DFT results

Task: estimate the r²SCAN result for CuGaZn$_6$ (P4/mmm).
Answer: free-carrier plasma energy without interband screening 9.88 eV, minimum unscreened plasma energy over polarizations 9.44 eV, lowest volume plasmon energy E$_p$ 12.68 eV, LSPR quality factor −ε′/ε″ (λ = 633 nm) 3.9, solar energy absorption of an opaque layer 11 % and fraction of daylight transmitted by a 10-nm-thick film 23 %

Task: estimate the r²SCAN result for Cu$_2$InMg$_2$ (C2/m).
Answer: free-carrier plasma energy without interband screening 6.65 eV, minimum unscreened plasma energy over polarizations 5.41 eV, lowest volume plasmon energy E$_p$ 11.81 eV, LSPR quality factor −ε′/ε″ (λ = 633 nm) 0.21, solar energy absorption of an opaque layer 26 % and fraction of daylight transmitted by a 10-nm-thick film 19 %

Q: What does r²SCAN give for Ti6InSb (Pm-3)?
A: The free-carrier plasma energy without interband screening is 2.68 eV, the lowest volume plasmon energy E$_p$ is 16.63 eV, the solar energy absorption of an opaque layer is 44 %, the fraction of daylight transmitted by a 10-nm-thick film is 21 % and the average interband dielectric loss factor ε″ over the 800–2500 nm band is 36.

Q: What does r²SCAN give for NiPt$_2$Zn$_4$ (R-3m)?
A: The free-carrier plasma energy without interband screening is 6.11 eV, the minimum unscreened plasma energy over polarizations is 5.64 eV, the lowest volume plasmon energy E$_p$ is 13.71 eV, the LSPR quality factor −ε′/ε″ (λ = 633 nm) is 0.80, the solar energy absorption of an opaque layer is 31 % and the fraction of daylight transmitted by a 10-nm-thick film is 32 %.